At the GGA-PBEsol level, LaZrNbN3 (space group P21/m) shows a lowest zone-center optical phonon frequency (negative if imaginary) of 120.2 cm^-1. At the r²SCAN level, Ag3AuIn8 (space group No. 72) shows a volume per atom of 22.4 Å^3/atom. At the HSE06 level, the (11-20) facet of HfZrCS (space group No. 160) (6.7 Å thick film) shows a calculated E_gap of 0.00 eV. At the r2SCAN+D3(BJ) level, Ta_Ca in CaPd2P2 (space group No. 10) (1 in every 6 substituted) shows a density of states within about 0.4 eV of the Fermi energy of 0.370 states/eV per atom. According to HSE06, the (110) facet of Ru2CoCuAl2 (space group No. 123) (8.2 Å thick film) has a density of states within about 0.2 eV of the Fermi energy of 0.401 states/eV per atom. At the HSE06 level, Ta_W (site 2 of 3) in W3MoCrN5 (space group No. 156) (1 in every 12 substituted) (remark: doubtful: the cell isn't fully relaxed) shows a density of states within about 0.4 eV of the Fermi energy of 0.426 states/eV per atom. At the PET-OMAD-S (machine-learned potential) level, Pd8Zn3P2 (space group No. 65) (remark: doubtful: it relaxed to a cell whose proportions differ from the given one's by over 8%) shows a volume per atom of 14.8 Å^3/atom. According to r²SCAN, Fe_Pt in Cu3Au-type PtNi3 (1 in every 8 substituted) has an energy of substitution of -0.02 eV.